Calculated properties

HSE06-D3//r²SCAN+rVV10 predicts that O<sub>3</sub> on a 2×2 GaAs(100) surface terminated in As dimers, one H per dimer (coverage 0.78 per nm², reacted: split into O2 (on As and Ga) and O (on As and Ga), 1 O-O bond opened) (remark: not checked against measurements; other products may be lower) has a reactive adsorption energy from the gas (negative if exothermic) of -4.41 eV. DD-r²SCAN predicts that Co at the Ge position (Co<sub>Ge</sub>) in tetragonal germanium dioxide (net spin 2 μB at charge -1 and 3 μB at charge -2, in a metastable form at charge -1) (remark: a lower electronic state was found; such values missed their lab check) has an emission width at 0 K (hole capture at charge -2) of 0.65 eV. HSE06 gives Bi on Si's site next to Bi on Si's site in diamond cubic Si (Fd-3m) (net spin 1 μB at charge +1 and 0 μB at charge 0) (remark: one charge is never the lowest (negative U); it has rearranged away from the named sites; the pair isn't bound at some charges) a mass-weighted displacement ΔQ between the charge states (+1/0) of 14.33 amu^½ Å and a largest displacement of an atom between the charge states (+1/0) of 0.82 Å. r2SCAN gives an O atom (bonded to 1 In and 2 Ga; 2.71 Å from the defect) at an O vacancy (charge +2; the missing O was bonded to 1 In, 1 Ga and 1 Zn; nearest metals Ga at 2.1 Å, Zn at 2.1 Å, In at 2.2 Å, Ga at 3.1 Å and Ga at 3.3 Å) in amorphous InGaZnO_x (In/Ga/Zn molar ratio 3/2/1) (remark: not checked against measurements; a learned potential made the glass; without the cell's charged background, about 0.2 eV higher per unit of positive charge; with the core hole its sign may differ) an initial-state O 1s binding-energy shift (relative to its element's mean in the defect-free film) of 0.58 eV and an initial-state O 1s binding-energy shift (relative to the same atom without the defect) of 0.38 eV. HSE06-D3(BJ)//r²SCAN+rVV10 with a CCSD(T) cluster correction predicts that the etch step (*N)SiF3 + H(g) → *N• + SiHF3(g) (H• breaking the last Si-N back bond, from the Si side; once the site has reacted with 2 HF) on (0001) surface of β-Si<sub>3</sub>N<sub>4</sub> terminated by NH<sub>2</sub> (6.0 nm⁻²) and NH (6.0 nm⁻²) (1.50 nm² cell) (remark: not checked against measurements) has an adsorption energy before reaction (negative if bound) of 0.00 eV, a reaction energy (from the separated reactants to the separated products) of 0.89 eV, a reaction energy (from the separated reactants to the adsorbed products, before desorption) of 0.59 eV and a desorption energy of the gaseous product of 0.30 eV. r²SCAN+rVV10 predicts that the band of the Si-O stretch of OH bonded to Si (mixed with the bend of OH bonded to Si; motion of the slab's own bonds; 5 modes per cell) at the reacting site before the step O-H* + Ir(EtCp)(cod) → O-Ir(cod)* + EtCpH (cod = 1,5-cyclooctadiene) on α-cristobalite SiO<sub>2</sub>(101) surface with 4.9 single silanol groups per nm² (1.6 nm² cell) has a mean length of the stretching bonds of 1.630 Å, a Cartesian force constant between the bond's two atoms (along the bond) of 26.4 eV/Å² and a share of the named motion in the band of 51 %. PW6B95-D3(BJ)//ωB97X-D3(BJ) gives the gas-phase protolysis MnCp2 + HBr → MnCpBr + CpH (remark: the same calculation in ωB97M-V missed its lab check on transition metals' reaction enthalpies; a ground state's spin is unsure) a reaction enthalpy at 298 K of -59.9 kJ/mol. harmonic transition-state theory on optB88-vdW//rev-vdW-DF2 predicts that the dissociation of adsorbed CH<sub>3</sub>CH<sub>2</sub>OH to adsorbed CH<sub>2</sub>CH<sub>2</sub>OH and H on Rh(111) with 1.9 preadsorbed acetylacetonate ligands per nm² (1.57 nm² cell, acac: acetylacetonate) (remark: the same calculation in rev-vdW-DF2 missed its lab check on clean surfaces' barriers) has a log10 of the forward rate constant in s⁻¹ (200 °C) of 4.4, a log10 of the forward rate constant in s⁻¹ (300 °C) of 5.7, a log10 of the forward rate constant in s⁻¹ (400 °C) of 6.6 and a log10 of the backward rate constant in s⁻¹ (300 °C, per site at unit coverages) of 6.4. HSE06 ΔSCF on r²SCAN+rVV10 geometries predicts that a surface N atom (bonded to 3 Al, and to Si of the adsorbate; 0.1 Å above the adsorbate-free surface's top heavy atom) beside reacted SiH3(NMe2) (split into C2H8NSi (on Al and N) and H (on Al)) on bare AlN(10-10) (coverage 1.08 per nm²) (remark: its lab check passed, but had no case like this; other products may be lower) has a core-level N 1s binding energy (from the vacuum level of the adsorbate-free surface, calibrated to one measured line) of 402.10 eV and a core-level N 1s binding-energy shift (relative to the substrate's own line) of 0.98 eV. rev-vdW-DF2 on r²SCAN+rVV10 geometries predicts that the reaction Mg-O + HCl → Mg-Cl + H-O of one molecule with one Mg-O bond in MgSiO<sub>3</sub> glass (at one 1.91 Å bond picked for a low transition state, with the attacked Mg bonded to 5 O, and the leaving O to 1 Si and 2 Mg at angles of 88° and 170° to the bond) (remark: the same calculation in r2SCAN+rVV10 missed its lab check on reaction energies; a learned potential made the glass; other bonds change too; the search is unsure in glasses with a metal; the molecule falls apart with no barrier; the attacked bond doesn't fully break) has a reaction energy (from the free gas and the empty glass, negative if favourable) of -1.24 eV. rev-vdW-DF2 gives solid Os(C9H5F3N3)2(CO)2 (C9H5F3N3 has SMILES FC(F)(F)c1cc(-c2ccccn2)[n-]n1) (molecular crystal, space group P2/c, 4 formula units per primitive cell, an ordered model of a disordered crystal) a density of 2.092 g/cm³ and a lattice constant along the unique axis of 13.441 Å. harmonic transition-state theory on RPBE//rev-vdW-DF2 predicts that the reaction Ir(CH<sub>2</sub>CHCH<sub>2</sub>)<sub>2</sub>* + O* → Ir(CH<sub>2</sub>CHCH<sub>2</sub>)* + CH<sub>2</sub>CH(CH<sub>2</sub>)O* on the Ir(111) surface (remark: the saddle is only one stage's, and another may be higher; a lower path, on which other bonds change too, may exist; the barrier may be far too high, as the path may not begin at the reactant's lowest pose; DFT didn't follow the whole path) has a log10 of the forward rate constant in s⁻¹ (200 °C, per site at unit coverages) of -4.2, a log10 of the forward rate constant in s⁻¹ (300 °C, per site at unit coverages) of -1.1, a log10 of the forward rate constant in s⁻¹ (400 °C, per site at unit coverages) of 1.1 and a log10 of the backward rate constant in s⁻¹ (300 °C, per site at unit coverages) of -2.1. PBEsol on HSE06 geometries gives the N–C complex (N<sub>Ge</sub>–C<sub>Ge</sub>) in germanium (Ge) (at the measured lattice, charge 0, spin 1/2, about C3v symmetry, nucleus: Ge with 4 Ge at 2.45 Å, 7.51 Å from the atom with the most spin, mean of 3 alike) a net spin on the atom (in its Voronoi cell) of 0.008 electrons. optB88-vdW on rev-vdW-DF2 geometries predicts that an ordered monolayer of the thiol C6H5F9S (R-SH → RS* + ½ H2, R = 1H,1H,2H,2H-perfluorohexyl) on bare (110) surface of NiAl (3.46 molecules per nm², 2 per cell) (remark: not checked against measurements) has a reaction energy per molecule (from the uncoated surface and the gas, negative if favourable) of -1.79 eV. DD-RSH-CAM predicts that Ir at the As position (Ir<sub>As</sub>) in monoclinic arsenic triselenide (on the 4e site with 3 Se neighbours at a mean 2.43 Å) (remark: a lower state may be missing; a charge may not be stable; a further charge may be stable) has a highest stable charge of 2 e and a lowest stable charge of -3 e. r²SCAN+rVV10//rev-vdW-DF2 gives SiBrCH3* → SiCH3* + Br* on Mo(110) (remark: not checked against measurements) a reaction energy (each species adsorbed separately) of -1.95 eV.